First-principles data

r2SCAN predicts that La$_2$Pt(101) surface (space group Pnma, orthorhombic) has a work function of 2.63 eV. r2SCAN predicts that Mg$_3$Cr$_2$F$_{12}$ (space group P$\bar{4}$2$_1$m, tetragonal) has a largest atomic moment of 2.38 μB, a magnetisation of 0.00 T and a lead of parallel spins over the best other order of -8 meV per magnetic atom. r2SCAN+rVV10 gives B$_2$SO$_6$ (space group P2$_1$/c, monoclinic) a density of 2.56 g/cm³ and a cohesive energy of 5.61 eV/atom. r2SCAN+rVV10 predicts that Tl$_2$YSb$_4$O$_{12}$Cl(0001) surface (space group R$\bar{3}$, rhombohedral) (against: water) has a semilocal ionisation energy of 6.20 eV and a semilocal electron affinity of 4.57 eV.